Computed values

Compound & System & Functional & Remark & A_iso(¹¹⁵In) [MHz] & Principal hyperfine parameter Aii of ¹¹⁵In (smallest in magnitude) [MHz] & A_mid(¹¹⁵In) (hyperfine principal value of intermediate magnitude) [MHz] & ¹¹⁵In hyperfine coupling tensor principal component (largest in magnitude) [MHz] \\
\hline
amorphous phase of In-Ga-Zn-O with 2:2:1 cation stoichiometry & In atom (neighbours O at 2.08, 2.09, 2.18, 2.27, 2.27 and 2.27 Å; H at 2.35 Å; nearest metal In at 3.16 Å; 2.35 Å from the defect) at interstitial H (charge 0; as H on metal; nearest metals In at 2.3 Å, Ga at 2.3 Å, In at 2.4 Å, Ga at 2.4 Å and Ga at 2.9 Å) & LAK on r2SCAN geometries & a learned potential made the glass; the isotropic part lacks core polarization; this form is never the stable one in HSE06 & -119 & -116 & -119 & -121 \\
amorphous InGaZnO4 & In atom (neighbours O at 2.08, 2.17, 2.35 and 2.48 Å; nearest metal Ga at 2.97 Å; 1.99 Å from the defect) with the most spin in its sphere at an O vacancy holding one H (charge 0; as H on metal; the missing O was bonded to 1 In, 1 Ga and 1 Zn; nearest metals Ga at 1.8 Å, In at 2.0 Å, Zn at 2.5 Å, Zn at 2.8 Å and Ga at 3.6 Å) & HSE06 on r2SCAN geometries & not checked against measurements; a learned potential made the glass; it may ionize in a larger cell; this method's Ga and In couplings were 30 to 70% too small in two measured radicals; the isotropic part lacks core polarization; this form is never the stable one in HSE06 & 6105 & 6021 & 6027 & 6267 \\
amorphous In-Ga-O with In:Ga = 2:1 & In atom (neighbours O at 2.07, 2.10 and 2.14 Å; nearest metal Ga at 2.98 Å; 2.22 Å from the defect) with the most spin in its sphere at an O vacancy holding one H (charge 0; as H on metal; the missing O was bonded to 2 In and 2 Ga; nearest metals Ga at 1.9 Å, Ga at 2.1 Å, In at 2.2 Å, In at 2.6 Å and Ga at 3.4 Å) & LAK on r2SCAN geometries & not checked against measurements; a learned potential made the glass; it may ionize in a larger cell; the isotropic part lacks core polarization; this form is never the stable one in HSE06 & 4727 & 4633 & 4637 & 4912 \\
amorphous In-Ga-O with In:Ga = 1:1 & In atom (neighbours O at 2.04, 2.05, 2.11 and 2.14 Å; nearest metal Ga at 3.35 Å; 4.82 Å from the defect) at an O vacancy (charge +1; the missing O was bonded to 3 Ga; nearest metals Ga at 1.9 Å, Ga at 2.1 Å, Ga at 2.3 Å, Ga at 3.3 Å and In at 3.4 Å) & r2SCAN meta-GGA & not checked against measurements; a learned potential made the glass; the structure isn't a minimum in HSE06; it may ionize in a larger cell; this method's Ga and In couplings were 30 to 70% too small in two measured radicals; the isotropic part lacks core polarization; this form is never the stable one in HSE06 & 145 & 142 & 143 & 151 \\
amorphous In-Ga-O with In:Ga = 1:2 & In atom (neighbours O at 2.04, 2.10, 2.17, 2.26, 2.37 and 2.41 Å; nearest metal Ga at 2.96 Å; 5.94 Å from the defect) at an O vacancy holding one H (charge 0; as H on metal; the missing O was bonded to 2 In and 1 Ga; nearest metals Ga at 1.8 Å, In at 2.2 Å, In at 2.3 Å, Ga at 3.0 Å and Ga at 3.4 Å) & LAK on r2SCAN geometries & not checked against measurements; a learned potential made the glass; the isotropic part lacks core polarization; this form is never the stable one in HSE06 & 52.0 & 50.3 & 50.5 & 55.1 \\
amorphous phase of In-Ga-Zn-O with 3:2:1 cation stoichiometry & In atom (neighbours O at 2.11, 2.12, 2.17, 2.17 and 2.21 Å; nearest metal Ga at 3.06 Å; 2.15 Å from the defect) at an O vacancy (charge +1; the missing O was bonded to 1 In and 2 Ga; nearest metals In at 2.1 Å, Ga at 2.2 Å, Ga at 2.4 Å, Ga at 3.2 Å and In at 3.8 Å) & LAK on r2SCAN geometries & not checked against measurements; a learned potential made the glass; the isotropic part lacks core polarization; this form is never the stable one in HSE06 & 62.0 & 56.0 & 57.0 & 72.0 \\
amorphous phase of In-Ga-Zn-O with 1:3:2 cation stoichiometry & In atom (neighbours O at 2.04, 2.10, 2.13 and 2.25 Å; nearest metal Ga at 3.07 Å; 2.04 Å from the defect) at an O vacancy (charge +1; the missing O was bonded to 2 In, 1 Ga and 1 Zn; nearest metals In at 2.0 Å, In at 2.0 Å, Ga at 2.2 Å, Zn at 2.5 Å and Zn at 3.6 Å) & LAK on r2SCAN geometries & not checked against measurements; a learned potential made the glass; the isotropic part lacks core polarization; this form is never the stable one in HSE06 & 916 & 883 & 886 & 978 \\
amorphous In-Zn-O with In:Zn = 1:3 & In atom (neighbours O at 2.12, 2.12, 2.16, 2.25, 2.36 and 2.41 Å; nearest metal In at 3.33 Å; 2.87 Å from the defect) at interstitial H (charge 0; as H on metal; nearest metals Zn at 1.7 Å, Zn at 1.8 Å, Zn at 2.8 Å, Zn at 2.9 Å and In at 2.9 Å) & HSE06 on r2SCAN geometries & a learned potential made the glass; the structure isn't a minimum in HSE06; this method's Ga and In couplings were 30 to 70% too small in two measured radicals; the isotropic part lacks core polarization; this form is never the stable one in HSE06 & -34.5 & -33.5 & -34.5 & -35.5 \\
amorphous phase of In-Ga-Zn-O with 4:2:3 cation stoichiometry & In atom (neighbours O at 2.05, 2.11, 2.11, 2.19 and 2.55 Å; nearest metal Zn at 3.05 Å; 4.22 Å from the defect) at an O vacancy (charge +1; the missing O was bonded to 1 In, 1 Ga and 1 Zn; nearest metals Ga at 1.7 Å, Zn at 1.9 Å, In at 2.1 Å, In at 3.2 Å and Ga at 3.3 Å) & r2SCAN meta-GGA & not checked against measurements; a learned potential made the glass; this method's Ga and In couplings were 30 to 70% too small in two measured radicals; the isotropic part lacks core polarization; this form is never the stable one in HSE06 & 48.2 & 46.7 & 47.4 & 50.6 \\
amorphous phase of In-Ga-Zn-O with 1:2:1 cation stoichiometry & In atom (neighbours O at 2.05, 2.14, 2.15, 2.18 and 2.35 Å; nearest metal Zn at 2.98 Å; 7.22 Å from the defect) at an O vacancy holding one H (charge 0; as H on metal; the missing O was bonded to 1 In, 1 Ga and 1 Zn; nearest metals In at 2.0 Å, Zn at 2.1 Å, Ga at 2.5 Å, Ga at 3.2 Å and Zn at 3.5 Å) & LAK on r2SCAN geometries & not checked against measurements; a learned potential made the glass; the isotropic part lacks core polarization; this form is never the stable one in HSE06 & 26.2 & 25.1 & 25.1 & 28.5 \\
amorphous phase of In-Ga-Zn-O with 2:1:2 cation stoichiometry & In atom (neighbours O at 2.08, 2.09, 2.10 and 2.10 Å; nearest metal Zn at 3.19 Å; 4.7 Å from the defect) at an O vacancy (charge +1; the missing O was bonded to 1 In, 1 Ga and 1 Zn; nearest metals Ga at 1.7 Å, Zn at 2.0 Å, In at 2.1 Å, In at 3.3 Å and Zn at 3.4 Å) & HSE06 on r2SCAN geometries & not checked against measurements; a learned potential made the glass; the structure isn't a minimum in HSE06; this method's Ga and In couplings were 30 to 70% too small in two measured radicals; the isotropic part lacks core polarization; this form is never the stable one in HSE06 & 45.1 & 43.1 & 43.3 & 49.0 \\
amorphous phase of In-Ga-Zn-O with 2:1:1 cation stoichiometry & In atom (neighbours O at 2.07, 2.09, 2.15, 2.25, 2.40 and 2.47 Å; nearest metal Zn at 3.03 Å; 4.48 Å from the defect) at an O vacancy (charge +1; the missing O was bonded to 3 In and 1 Zn; nearest metals In at 1.4 Å, In at 2.5 Å, In at 2.6 Å, Zn at 2.6 Å and Zn at 3.6 Å) & LAK on r2SCAN geometries & not checked against measurements; a learned potential made the glass; it may ionize in a larger cell; the isotropic part lacks core polarization; this form is never the stable one in HSE06 & 151 & 147 & 147 & 159 \\
amorphous phase of In-Ga-Zn-O with 2:3:1 cation stoichiometry & In atom (neighbours O at 2.07, 2.09, 2.14, 2.15 and 2.46 Å; nearest metal In at 3.27 Å; 4.1 Å from the defect) at an O vacancy holding one H (charge 0; as H on metal; the missing O was bonded to 2 Ga and 1 Zn; nearest metals Zn at 2.1 Å, In at 2.1 Å, In at 2.5 Å, Ga at 3.2 Å and Ga at 3.6 Å) & LAK on r2SCAN geometries & not checked against measurements; a learned potential made the glass; the isotropic part lacks core polarization; this form is never the stable one in HSE06 & 69.8 & 69.3 & 69.5 & 70.7 \\
amorphous In-Zn-O with In:Zn = 1:1 & In atom (neighbours O at 2.06, 2.08, 2.15, 2.31 and 2.35 Å; nearest metal Zn at 2.94 Å; 5.23 Å from the defect) at an O vacancy (charge +1; the missing O was bonded to 2 In and 3 Zn; nearest metals Zn at 1.9 Å, In at 2.2 Å, Zn at 2.4 Å, Zn at 2.6 Å and In at 2.6 Å) & r2SCAN meta-GGA & not checked against measurements; a learned potential made the glass; it may ionize in a larger cell; this method's Ga and In couplings were 30 to 70% too small in two measured radicals; the isotropic part lacks core polarization; this form is never the stable one in HSE06 & 77.9 & 76.9 & 77.3 & 79.6 \\
amorphous In-Ga oxide (In:Ga = 3:1) & In atom (neighbours O at 2.02, 2.05, 2.12 and 2.18 Å; nearest metal Ga at 3.11 Å; 2.12 Å from the defect) at an O vacancy (charge +1; the missing O was bonded to 3 In and 1 Ga; nearest metals In at 2.1 Å, In at 2.1 Å, Ga at 2.4 Å, In at 2.6 Å and In at 3.6 Å) & LAK on r2SCAN geometries & not checked against measurements; a learned potential made the glass; it may ionize in a larger cell; the isotropic part lacks core polarization; this form is never the stable one in HSE06 & 757 & 717 & 722 & 832 \\
amorphous phase of In-Ga-Zn-O with 2:1:3 cation stoichiometry & In atom (neighbours O at 2.11, 2.18, 2.23, 2.23, 2.27 and 2.27 Å; nearest metal In at 3.15 Å; 4.1 Å from the defect) at an O vacancy (charge +1; the missing O was bonded to 2 In, 1 Ga and 1 Zn; nearest metals Ga at 1.8 Å, In at 2.3 Å, In at 2.4 Å, Zn at 2.5 Å and Ga at 3.2 Å) & LAK on r2SCAN geometries & not checked against measurements; a learned potential made the glass; it may ionize in a larger cell; the isotropic part lacks core polarization; this form is never the stable one in HSE06 & 137 & 136 & 137 & 139 \\
amorphous In-Ga-Zn oxide (In:Ga:Zn = 3:1:1) & In atom (neighbours O at 2.11, 2.13, 2.15 and 2.21 Å; nearest metal Zn at 2.98 Å; 2.12 Å from the defect) at an O vacancy (charge +1; the missing O was bonded to 3 In; nearest metals In at 1.9 Å, In at 2.1 Å, In at 2.7 Å, Zn at 3.2 Å and In at 3.6 Å) & HSE06 on r2SCAN geometries & not checked against measurements; a learned potential made the glass; this method's Ga and In couplings were 30 to 70% too small in two measured radicals; the isotropic part lacks core polarization; this form is never the stable one in HSE06 & 1641 & 1561 & 1563 & 1800 \\
amorphous phase of In-Ga-Zn-O with 5:1:6 cation stoichiometry & In atom (neighbours O at 2.07, 2.15, 2.17, 2.20, 2.28 and 2.30 Å; nearest metal Zn at 2.90 Å; 3.91 Å from the defect) at interstitial H (charge 0; as H on metal; nearest metals Zn at 1.6 Å, Zn at 1.8 Å, Zn at 2.4 Å, Zn at 3.2 Å and Zn at 3.3 Å) & LAK on r2SCAN geometries & a learned potential made the glass; the structure isn't a minimum in HSE06; the isotropic part lacks core polarization; this form is never the stable one in HSE06 & -40.7 & -40.1 & -40.5 & -41.7 \\
amorphous phase of In-Ga-Zn-O with 1:4:1 cation stoichiometry & In atom (neighbours O at 2.03, 2.08, 2.11, 2.13 and 2.16 Å; nearest metal Ga at 2.85 Å; 4.74 Å from the defect) at an O vacancy holding one H (charge 0; as H on metal; the missing O was bonded to 1 In, 1 Ga and 1 Zn; nearest metals Ga at 1.7 Å, In at 1.8 Å, Zn at 2.1 Å, Ga at 3.5 Å and Zn at 3.6 Å) & HSE06 on r2SCAN geometries & not checked against measurements; a learned potential made the glass; it may ionize in a larger cell; this method's Ga and In couplings were 30 to 70% too small in two measured radicals; the isotropic part lacks core polarization; this form is never the stable one in HSE06 & 79.0 & 76.2 & 76.7 & 84.0 \\
amorphous phase of In-Ga-Zn-O with 3:1:2 cation stoichiometry & In atom (neighbours O at 2.00, 2.08, 2.23, 2.24 and 2.25 Å; nearest metal Zn at 3.13 Å; 2.74 Å from the defect) at interstitial H (charge 0; as H on metal; nearest metals Zn at 1.7 Å, Zn at 1.9 Å, In at 2.7 Å, Ga at 3.1 Å and In at 3.3 Å) & HSE06 on r2SCAN geometries & a learned potential made the glass; the structure isn't a minimum in HSE06; this method's Ga and In couplings were 30 to 70% too small in two measured radicals; the isotropic part lacks core polarization; this form is never the stable one in HSE06 & -47.6 & -46.3 & -47.3 & -49.1 \\
amorphous In-Ga-Zn oxide (In:Ga:Zn = 4:1:1) & In atom (neighbours O at 2.06, 2.11, 2.13, 2.23 and 2.25 Å; nearest metal In at 3.11 Å; 4.75 Å from the defect) at an O vacancy (charge +1; the missing O was bonded to 2 In and 1 Ga; nearest metals In at 1.5 Å, Ga at 2.6 Å, In at 2.7 Å, Zn at 3.2 Å and In at 4.7 Å) & LAK on r2SCAN geometries & not checked against measurements; a learned potential made the glass; the isotropic part lacks core polarization; this form is never the stable one in HSE06 & 36.8 & 35.2 & 35.6 & 39.7 \\
amorphous phase of In-Ga-Zn-O with 5:1:3 cation stoichiometry & In atom (neighbours O at 2.12, 2.14, 2.19, 2.21, 2.23 and 2.24 Å; nearest metal Zn at 2.91 Å; 3.86 Å from the defect) at interstitial H (charge 0; as H on metal; nearest metals Zn at 1.7 Å, In at 2.2 Å, Zn at 2.6 Å, Ga at 3.0 Å and Ga at 3.2 Å) & HSE06 on r2SCAN geometries & a learned potential made the glass; the structure isn't a minimum in HSE06; this method's Ga and In couplings were 30 to 70% too small in two measured radicals; the isotropic part lacks core polarization; this form is never the stable one in HSE06 & -25.6 & -25.2 & -25.4 & -26.1 \\
amorphous phase of In-Ga-Zn-O with 1:3:6 cation stoichiometry & In atom (neighbours O at 2.08, 2.15, 2.17, 2.17 and 2.25 Å; nearest metal Zn at 3.04 Å; 5.01 Å from the defect) at an O vacancy (charge +1; the missing O was bonded to 1 In and 2 Zn; nearest metals In at 2.0 Å, Zn at 2.5 Å, Zn at 2.9 Å, Zn at 2.9 Å and Zn at 3.0 Å) & HSE06 on r2SCAN geometries & not checked against measurements; a learned potential made the glass; it may ionize in a larger cell; this method's Ga and In couplings were 30 to 70% too small in two measured radicals; the isotropic part lacks core polarization; this form is never the stable one in HSE06 & 243 & 236 & 236 & 257 \\
amorphous In-Zn-O with In:Zn = 1:5 & In atom (neighbours O at 2.13, 2.15, 2.18, 2.18, 2.22 and 2.24 Å; nearest metal Zn at 2.97 Å; 2.58 Å from the defect) at interstitial H (charge 0; as H on metal; nearest metals Zn at 1.7 Å, Zn at 2.2 Å, Zn at 2.6 Å, In at 2.6 Å and Zn at 2.6 Å) & LAK on r2SCAN geometries & a learned potential made the glass; the isotropic part lacks core polarization; this form is never the stable one in HSE06 & -61.4 & -58.6 & -61.7 & -63.8 \\